A substitutional germanium impurity at the carbon site in HfTa<sub>2</sub>AlC<sub>2</sub> (P6<sub>3</sub>/mmc) (substituted fraction x = 1/16) was studied in optPBE-vdW (remark: doubtful: it includes the strain energy of another functional's geometry), where its substitution energy equals 4.35 eV.
Cs<sub>4</sub>RbCuSb<sub>2</sub> (R-3m) was studied in PET-OMat-S (machine-learned potential), where its V/N equals 45.5 Å3/atom.